Simulation summary

Q: What does r2SCAN give for La3Ru8B6 [No. 69]?
A: The Re ε_r at 633 nm wavelength is 1.0 and the Im(ε) at 633 nm is 13.

Q: What does r2SCAN give for Y2Ag3MgSe6 [No. 12]?
A: The Re ε_r at 633 nm wavelength is 6.1 and the Im(ε) at 633 nm is 0.61.

Q: What does r2SCAN give for Zr2Ru5ZnB2 [No. 127]?
A: The Re ε_r at 633 nm wavelength is 6.8 and the Im(ε) at 633 nm is 19.

Task: estimate the r2SCAN result for Sr2Pd3In [No. 166].
Answer: Re ε_r at 633 nm wavelength -7.8 and Im(ε) at 633 nm 11

Q: What does r2SCAN give for CuGaSn [No. 166]?
A: The Re ε_r at 633 nm wavelength is -37 and the Im(ε) at 633 nm is 42.

Task: estimate the r2SCAN result for HfZr2IrAu2In3 [No. 38].
Answer: Re ε_r at 633 nm wavelength 6.6 and Im(ε) at 633 nm 25

Task: estimate the r2SCAN result for V2Co2Pt [P4/mbm].
Answer: Re ε_r at 633 nm wavelength 16 and Im(ε) at 633 nm 41

Q: What does r2SCAN give for TiMo2AlC2 MAX phase?
A: The Re ε_r at 633 nm wavelength is 7.5 and the Im(ε) at 633 nm is 17.

Q: What does r2SCAN give for Y4InN3 [P63/mmc]?
A: The Re ε_r at 633 nm wavelength is 0.18 and the Im(ε) at 633 nm is 6.4.

Q: What does r2SCAN give for Ta4Nb4W [I4/mmm]?
A: The Re ε_r at 633 nm wavelength is -1.7 and the Im(ε) at 633 nm is 15.

Task: estimate the r2SCAN result for BaCu2Zn3 [No. 63].
Answer: Re ε_r at 633 nm wavelength -10 and Im(ε) at 633 nm 14

Q: What does r2SCAN give for CaPdGa4 [No. 51]?
A: The Re ε_r at 633 nm wavelength is -11 and the Im(ε) at 633 nm is 36.